First-principles data

Compound, Space group, System, Method, Remark, Defect formation enthalpy ΔH_f [eV]
RuRh₂Pt, I4̄m2, "neutral platinum-on-rhodium antisite defect (site 1 of 2), 32-atom host supercell, chemical potentials taken from the elemental phases", r2SCAN, -, -0.07
Ba₃Sc₂TaO₉, P3̄m1, "neutral tantalum-on-scandium antisite defect, 30-atom host supercell, chemical potentials taken from the elemental phases", r2SCAN+SOC, doubtful: it includes the strain energy of another functional's geometry, -3.92
RbKAgP, Amm2, "neutral Ag-on-Rb antisite, 32-atom cell, from the pure elements", LDA, doubtful: it includes the strain energy of another functional's geometry, 1.52
Ta4NbV3C8, Pmm2, "neutral C vacancy (site 3 of 6), 32-atom cell, from the pure elements", HSE06, doubtful: it includes the strain energy of another functional's geometry, -0.01
Ga3Al3P4As2, Cm, "neutral P-on-Al antisite (next to 1 As and 3 P), 36-atom cell, from the pure elements", r2SCAN-L, doubtful: it includes the strain energy of another functional's geometry, 3.22
Na₂CaZn₂O₄, C2/m, "neutral oxygen vacancy defect (next to 1 Zn), 27-atom host supercell, chemical potentials taken from the elemental phases", MACE-MPA-0 (machine-learned potential), -, 4.49
ordered Sn₀.₂₅Ge₀.₇₅O₂, P2/m, "neutral oxygen vacancy defect (site 3 of 4), 48-atom host supercell, chemical potentials taken from the elemental phases", HSE06, doubtful: it includes the strain energy of another functional's geometry, 5.08
HfPd₃Ga₂, P3̄m1, "neutral gallium vacancy defect (next to 6 Hf and 8 Pd), 36-atom host supercell, chemical potentials taken from the elemental phases", PBEsol, -, 2.14
Cd6SSe4Te, Cm, "neutral Cd vacancy (site 5 of 6), 36-atom cell, from the pure elements", r2SCAN-L, doubtful: it includes the strain energy of another functional's geometry, 3.25
Ga2Al3As4Sb, Imm2, "neutral H interstitial, 30-atom cell, from the pure elements", HSE06, doubtful: it includes the strain energy of another functional's geometry, 2.16
NbPtS3Se, Pm, "neutral Pt vacancy, 24-atom cell, from the pure elements", rev-vdW-DF2, -, 1.01
CsC₂O₂, C2/m, "neutral native cesium interstitial, 40-atom host supercell, chemical potentials taken from the elemental phases", LDA, doubtful: it includes the strain energy of another functional's geometry, 0.37